{"formula": "CoIn6Bi2", "sg": "P-62m", "case": "(10-10) surface plane, 6.9 Å slab", "xc": "DFT-HSE06", "remark": "doubtful: it includes the strain energy of another functional's geometry", "surface energy γ [J/m2]": 0.34}
{"formula": "cobalt monosilicide", "sg": "Pnma", "xc": "DFT-r2SCAN", "atomic volume [Å³ per atom]": 11.4}